According to LDA, ferroelectric Pca21-phase ZrO2 with uncompensated V_O (1.56% of O sites) ((001) film at 0% biaxial strain, Zr32O63 cell, uniform polarization reversal with oxygen crossing the cation planes, through Pbcm) (remark: not checked against measurements) has a switching barrier of 118.9 meV per formula unit, an energy of the reversed state relative to the start, with the dopants left in place of 0.1 meV per formula unit and a spontaneous polarization (half the charge switched along c) of 64.9 μC/cm².
At the LDA level, wz-AlN:Ca,Hf with 8.33% Ca and 8.33% Hf as percentages of all cation sites ((0001) film at +3% biaxial strain, one quasi-random Al40Ca4Hf4N48 cell, lowest unconstrained path found for polarization reversal in 48 formula units) (remark: not checked against measurements) shows a switching barrier of 58.6 meV per formula unit.
According to LDA, the polar Pca2₁ phase of Hf0.5Zr0.5O2 with 3.12 cat.% Sr and compensating vacancies on 1.56% of O sites ((001) film at -1% biaxial strain, one quasi-random Zr16Hf15SrO63 cell, uniform polarization reversal with oxygen crossing the cation planes, through Pbcm) (remark: not checked against measurements) has a switching barrier of 140.9 meV per formula unit, an energy of the reversed state relative to the start, with the dopants left in place of 0.5 meV per formula unit and a spontaneous polarization (half the charge switched along c) of 64.8 μC/cm².
According to LDA, wz-AlN:Ca,Sn with 25% Ca and 25% Sn as percentages of all cation sites (stress-free, one quasi-random Al24Ca12Sn12N48 cell, lowest unconstrained path found for polarization reversal in 48 formula units) (remark: not checked against measurements) has a switching barrier of 61.6 meV per formula unit.
At the LDA level, polar orthorhombic (Pca21) Hf0.5Zr0.5O2 with Gd on 12.5% of the cation sites and compensating vacancies on 3.12% of the O sites ((001) film at 0% biaxial strain, one quasi-random Hf14Zr14Gd4O62 cell, lowest unconstrained path found for polarization reversal in 32 formula units) (remark: not checked against measurements) shows a switching barrier of 70.6 meV per formula unit.
According to PBEsol, Ti-substituted Pca2₁ ZrO2, 12.5% of cation sites ((001) film at 0% biaxial strain, one quasi-random Zr28Ti4O64 cell, uniform polarization reversal with the polar and spacer layers swapping roles) (remark: not checked against measurements) has a switching barrier of 32.1 meV per formula unit, an energy of the reversed state relative to the start, with the dopants left in place of -0.2 meV per formula unit and a spontaneous polarization (half the charge switched along c) of 52.0 μC/cm².
According to PBEsol, the polar Pca2₁ phase of ZrO2 with 6.25 cat.% Tb and compensating vacancies on 1.56% of O sites (stress-free, one quasi-random Zr30Tb2O63 cell, uniform polarization reversal through the tetragonal structure) (remark: not checked against measurements) has a switching barrier of 27.4 meV per formula unit, an energy of the reversed state relative to the start, with the dopants left in place of 12.8 meV per formula unit and a spontaneous polarization (half the charge switched along c) of 48.8 μC/cm².
At the HSE06 on r²SCAN+rVV10 geometries level, wz-GaN:Mg,Ti with 16.7% Mg and 16.7% Ti as percentages of all cation sites ((0001) film at 0% biaxial strain, one quasi-random Ga32Mg8Ti8N48 cell, lowest unconstrained path found for polarization reversal in 48 formula units) (remark: not checked against measurements) shows a switching barrier of 89.2 meV per formula unit.
According to HSE06 on r²SCAN+rVV10 geometries, the polar Pca2₁ phase of Hf0.5Zr0.5O2 with 6.25 cat.% Er and compensating vacancies on 1.56% of O sites ((001) film at -2% biaxial strain, one quasi-random Hf15Zr15Er2O63 cell, uniform polarization reversal with the polar and spacer layers swapping roles) (remark: not checked against measurements) has a switching barrier of 48.6 meV per formula unit.
At the r²SCAN+rVV10 level, wz-AlN:Ca,Hf with 16.7% Ca and 16.7% Hf as percentages of all cation sites ((0001) film at +3% biaxial strain, one quasi-random Al32Ca8Hf8N48 cell, uniform polarization reversal through the layered hexagonal structure) (remark: not checked against measurements) shows a switching barrier of 150.1 meV per formula unit, an energy of the reversed state relative to the start, with the dopants left in place of -17.6 meV per formula unit and a spontaneous polarization (half the charge switched along c) of 94.7 μC/cm².
According to HSE06 on r²SCAN+rVV10 geometries, wurtzite BeO doped with 4.17% Mg on the cation sites (stress-free, one quasi-random Be46Mg2O48 cell, lowest unconstrained path found for polarization reversal in 48 formula units) (remark: not checked against measurements) has a switching barrier of 46.0 meV per formula unit.
According to HSE06 on r²SCAN+rVV10 geometries, the polar Pca2₁ phase of HfO2 with 3.12 cat.% Be and compensating vacancies on 1.56% of O sites ((001) film at -2% biaxial strain, one quasi-random Hf31BeO63 cell, uniform polarization reversal through the tetragonal structure) (remark: not checked against measurements; the tetragonal structure is distorted) has a switching barrier of 53.4 meV per formula unit.
According to LDA, wurtzite Al0.67Sc0.33N with Si on 2.08% of the cation sites and C on 2.08% of the anion sites (stress-free, one quasi-random Al31Sc16SiCN47 cell, uniform polarization reversal through the layered hexagonal structure) (remark: not checked against measurements) has a switching barrier of 55.0 meV per formula unit, an energy of the reversed state relative to the start, with the dopants left in place of 1.2 meV per formula unit and a spontaneous polarization (half the charge switched along c) of 107.9 μC/cm².
According to LDA, wurtzite GaN with Dy on 4.17% of the cation sites (stress-free, one quasi-random Ga46Dy2N48 cell, lowest unconstrained path found for polarization reversal in 48 formula units) (remark: not checked against measurements) has a switching barrier of 113.5 meV per formula unit.
According to PBEsol, the polar Pca2₁ phase of Hf0.5Zr0.5O2 with 6.25 cat.% Lu and compensating vacancies on 1.56% of O sites ((111) film at -2% biaxial strain, one quasi-random Hf15Zr15Lu2O63 cell, uniform polarization reversal with oxygen crossing the cation planes, through Pbcm) (remark: not checked against measurements) has a switching barrier of 141.7 meV per formula unit, an energy of the reversed state relative to the start, with the dopants left in place of 9.2 meV per formula unit and a spontaneous polarization (half the charge switched along c) of 65.4 μC/cm².
According to LDA, charge-compensated Al/Sc co-doped polar orthorhombic Hf0.5Zr0.5O2 (Pca2_1) with Al on 3.12% and Sc on 3.12% of cation sites and vacancies on 1.56% of O sites (stress-free, one quasi-random Hf15Zr15AlScO63 cell, uniform polarization reversal with oxygen crossing the cation planes, through Pbcm) (remark: not checked against measurements) has a switching barrier of 133.6 meV per formula unit, an energy of the reversed state relative to the start, with the dopants left in place of -0.1 meV per formula unit and a spontaneous polarization (half the charge switched along c) of 69.7 μC/cm².
According to LDA, polar orthorhombic (Pca21) HfO2 with Gd on 12.5% of the cation sites and compensating vacancies on 3.12% of the O sites ((111) film at +2% biaxial strain, one quasi-random Hf28Gd4O62 cell, lowest unconstrained path found for polarization reversal in 32 formula units) (remark: not checked against measurements) has a switching barrier of 36.0 meV per formula unit.
According to r²SCAN, polar orthorhombic (Pca21) HfO2 with Al on 6.25% of the cation sites and Nb on 6.25% of the cation sites ((001) film at 0% biaxial strain, one quasi-random Hf28Al2Nb2O64 cell, uniform polarization reversal with oxygen crossing the cation planes, through Pbcm) (remark: not checked against measurements) has a switching barrier of 176.7 meV per formula unit, an energy of the reversed state relative to the start, with the dopants left in place of 2.0 meV per formula unit and a spontaneous polarization (half the charge switched along c) of 76.9 μC/cm².
According to PBEsol, wurtzite ZnO doped with 25% Cd on the cation sites ((0001) film at -1% biaxial strain, one quasi-random Zn36Cd12O48 cell, uniform polarization reversal through the layered hexagonal structure) (remark: not checked against measurements) has a switching barrier of 269.9 meV per formula unit, an energy of the reversed state relative to the start, with the dopants left in place of 0.7 meV per formula unit and a spontaneous polarization (half the charge switched along c) of 84.1 μC/cm².
According to r²SCAN+rVV10, Ce-substituted Pca2₁ ZrO2, 12.5% of cation sites ((001) film at +2% biaxial strain, one quasi-random Zr28Ce4O64 cell, lowest unconstrained path found for polarization reversal in 32 formula units) (remark: not checked against measurements; the path passes a structure below both polar states) has a switching barrier of 13.9 meV per formula unit.
According to r²SCAN+rVV10, the polar Pca2₁ phase of Hf0.5Zr0.5O2 with 3.12 cat.% Zn and compensating vacancies on 1.56% of O sites ((111) film at 0% biaxial strain, one quasi-random Zr16Hf15ZnO63 cell, uniform polarization reversal through the tetragonal structure) (remark: not checked against measurements) has a switching barrier of 47.4 meV per formula unit, an energy of the reversed state relative to the start, with the dopants left in place of 10.4 meV per formula unit, a spontaneous polarization (half the charge switched along c) of 49.2 μC/cm² and a spontaneous polarization (normal to the film) of 28.7 μC/cm².
At the LDA level, the polar Pca2₁ phase of HfO2 with 12.5 cat.% Y and compensating vacancies on 3.12% of O sites ((111) film at 0% biaxial strain, one quasi-random Hf28Y4O62 cell, uniform polarization reversal with oxygen crossing the cation planes, through Pbcm) (remark: not checked against measurements) shows a switching barrier of 180.1 meV per formula unit, an energy of the reversed state relative to the start, with the dopants left in place of 20.0 meV per formula unit and a spontaneous polarization (half the charge switched along c) of 71.0 μC/cm².
At the r²SCAN+rVV10 level, wurtzite GaN with Zn on 16.7% of the cation sites and Ti on 16.7% of the cation sites ((0001) film at -2% biaxial strain, one quasi-random Ga32Zn8Ti8N48 cell, lowest unconstrained path found for polarization reversal in 48 formula units) (remark: not checked against measurements) shows a switching barrier of 108.8 meV per formula unit.
At the r²SCAN+rVV10 level, the polar Pca2₁ phase of HfO2 with 12.5 cat.% La and compensating vacancies on 3.12% of O sites ((001) film at 0% biaxial strain, one quasi-random Hf28La4O62 cell, uniform polarization reversal with oxygen crossing the cation planes, through Pbcm) (remark: not checked against measurements; includes an atom's hop to another site) shows a switching barrier of 187.1 meV per formula unit, an energy of the reversed state relative to the start, with the dopants left in place of 57.3 meV per formula unit and a spontaneous polarization (half the charge switched along c) of 73.7 μC/cm².
According to PBEsol, the polar Pca2₁ phase of Hf0.5Zr0.5O2 with 3.12 cat.% Be and compensating vacancies on 1.56% of O sites ((111) film at +2% biaxial strain, one quasi-random Zr16Hf15BeO63 cell, uniform polarization reversal through the tetragonal structure) (remark: not checked against measurements) has a switching barrier of 31.7 meV per formula unit, an energy of the reversed state relative to the start, with the dopants left in place of 22.9 meV per formula unit and a spontaneous polarization (half the charge switched along c) of 40.6 μC/cm².
At the PBEsol level, the polar Pca2₁ phase of Hf0.5Zr0.5O2 with 3.12 cat.% Ba and compensating vacancies on 1.56% of O sites ((001) film at -1% biaxial strain, one quasi-random Zr16Hf15BaO63 cell, uniform polarization reversal through the tetragonal structure) (remark: not checked against measurements) shows a switching barrier of 61.6 meV per formula unit, an energy of the reversed state relative to the start, with the dopants left in place of 48.3 meV per formula unit and a spontaneous polarization (half the charge switched along c) of 50.6 μC/cm².
At the PBEsol level, Si-doped wurtzite Al0.75Sc0.25N with Si on 6.25% of cation sites and charge-compensating vacancies on 2.08% of cation sites ((0001) film at +3% biaxial strain, one quasi-random Al32Sc12Si3N48 cell, uniform polarization reversal through the layered hexagonal structure) (remark: not checked against measurements) shows a switching barrier of 86.7 meV per formula unit, an energy of the reversed state relative to the start, with the dopants left in place of 1.2 meV per formula unit and a spontaneous polarization (half the charge switched along c) of 94.8 μC/cm².
At the HSE06 on r²SCAN+rVV10 geometries level, wz-AlN:Zn,Hf with 16.7% Zn and 16.7% Hf as percentages of all cation sites ((0001) film at -3% biaxial strain, one quasi-random Al32Zn8Hf8N48 cell, uniform polarization reversal through the layered hexagonal structure) (remark: not checked against measurements) shows a switching barrier of 520.2 meV per formula unit.
At the r²SCAN+rVV10 level, wurtzite GaN with Zn on 12.5% of the cation sites and Sn on 12.5% of the cation sites (stress-free, one quasi-random Ga36Zn6Sn6N48 cell, lowest unconstrained path found for polarization reversal in 48 formula units) (remark: not checked against measurements) shows a switching barrier of 107.9 meV per formula unit.
At the LDA level, polar o-Hf0.5Zr0.5O2 co-doped with cation-site Al (6.25%) and anion-site F (3.12%) (stress-free, one quasi-random Hf15Zr15Al2O62F2 cell, uniform polarization reversal through the tetragonal structure) (remark: not checked against measurements; the tetragonal structure is distorted) shows a switching barrier of 56.1 meV per formula unit, an energy of the reversed state relative to the start, with the dopants left in place of 19.9 meV per formula unit and a spontaneous polarization (half the charge switched along c) of 51.2 μC/cm².
At the r²SCAN level, polar orthorhombic (Pca21) HfO2 with Y on 6.25% of the cation sites and compensating vacancies on 1.56% of the O sites ((111) film at 0% biaxial strain, one quasi-random Hf30Y2O63 cell, uniform polarization reversal through the tetragonal structure) (remark: not checked against measurements) shows a switching barrier of 69.2 meV per formula unit, an energy of the reversed state relative to the start, with the dopants left in place of 17.5 meV per formula unit and a spontaneous polarization (half the charge switched along c) of 47.4 μC/cm².
According to LDA, wz-AlN:Ca,Si with 16.7% Ca and 16.7% Si as percentages of all cation sites ((0001) film at +3% biaxial strain, one quasi-random Al32Ca8Si8N48 cell, lowest unconstrained path found for polarization reversal in 48 formula units) (remark: not checked against measurements) has a switching barrier of 56.0 meV per formula unit.